DFT results

## CaGaBSnO6 (R3)
DFT-PBEsol results
ΔHf: -2.17 eV/atom

## ScNi2Sb (P63/mmc)
DFT-HSE06 results
near-Fermi-level density of states (DOS, window half-width ≈ 0.2 eV): 0.492 states/eV per atom

## Ca4N2BrI (R-3m)
HISS+SOC results
calculated minimum direct band gap: 3.777 eV

## wurtzite-stannite Cu2CdSiS4, Zr replacing Cd, 1 in every 4 substituted
DFT-HSE06 results
cell length a: 7.695 angstrom
unit-cell edge length b: 6.515 angstrom
c lattice constant: 6.217 angstrom
mean distance between the dopant and its 4 nearest neighbours: 2.525 angstrom
per-atom volume change ΔV/V0: -0.057 %

## TiCoNi4Al4 (P1), neutral Ni vacancy (next to 6 Al and 2 Ti), 30-atom cell, from the pure elements
DFT-r2SCAN results
formation enthalpy: 1.31 eV

## Pd3Au3Cu2 (Immm), (100)-oriented surface, film thickness 7.8 Å
vdW-DF3-opt2 results
near-Fermi-level density of states (DOS, window half-width ≈ 0.2 eV): 0.495 states/eV per atom

## ordered Ga0.75Al0.25N (R3m), neutral Al antisite on the Ga site (site 2 of 3), 32-atom cell, chemical potentials of the pure elements
DFT (LDA) results
remark: doubtful: it includes the strain energy of another functional's geometry
formation enthalpy: -1.96 eV

## BiTeO4 (C2), Ge replacing Bi (site 3 of 3), 1 in every 4 substituted
DFT-HSE06 results
calculated gap between the highest occupied and lowest unoccupied levels: 1.222 eV
M_tot per cell: 1 μB
largest atomic spin magnetic moment: 0.260 μB

## MgCd7Ga (Fmm2)
SevenNet-l3i5 (machine-learned potential) results
maximum zone-centre phonon frequency ω_max of the modelled cell: 154.1 1/cm
mixing energy relative to MgCd8 and MgGa8 in the I4/mmm structure: 12.91 meV atom⁻¹

## HgSnBi2, (11-20)-oriented film, approximately 9 Å thick, {110} in cubic notation, with cadmium replacing the outermost mercury
DFT-r2SCAN results
work function φ: 4.27 eV

## CaCuBi2 (P4/nmm), Sn replacing Bi (8-fold site), 1 in every 16 substituted
r2SCAN+SOC results
remark: doubtful: it includes the strain energy of another functional's geometry
substitution energy: 0.22 eV

## TiVCrMn (P4mm), (110)-oriented surface, film thickness 8.2 Å
DFT-r2SCAN results
calculated band gap: 0.00 eV

## Ti2TaMn (P4/mmm)
DFT-HSE06 results
near-Fermi-level density of states (DOS, window half-width ≈ 0.2 eV): 0.568 states/eV per atom
Fermi velocity averaged over the Fermi surface: 4.325 10⁵ m/s

## Ta5W (Cmmm)
DFT-HSE06 results
near-Fermi-level density of states (DOS, window half-width ≈ 0.2 eV): 0.888 states/eV per atom

## La3Pd2NiSn3 (P31m), Sb substituting for Sn, 1 in 9
N12 results
remark: doubtful: it includes the strain energy of another functional's geometry
substitution energy: -0.02 eV

## Al6C3N2 (R-3m), H replacing C (4-fold site), 1 in every 9 substituted
DFT-HSE06 results
calculated widest band gap in the vicinity of the Fermi level: 1.183 eV
calculated gap between the highest occupied and lowest unoccupied levels: 0.000 eV